r²SCAN predicts that Ti5In in Cmmm has a lattice constant a of 4.156 Å, a lattice constant b of 12.54 Å, a lattice constant c of 4.109 Å, a density of 5.493 g/cm³, a mean distance to the nearest neighbour of 2.871 Å and a shortest distance from In to its first shell of neighbours of 2.922 Å.

PBEsol predicts that intermetallic Pt4FeZn3 in I4/mmm has a calculated band gap of 0.00 eV.

HSEsol gives CdHg3Ge2Si2P8 in C2 a calculated band gap of 0.00 eV.

r²SCAN predicts that Au2HgSiS3Se in Cm has an onset of strong absorption (10 per μm) of 2.335 eV, a reflectance at 589 nm of 29.85 %, a refractive index at 589 nm of 3.397, a refractive index at 193 nm of 1.949 and an extinction coefficient at 193 nm of 1.651.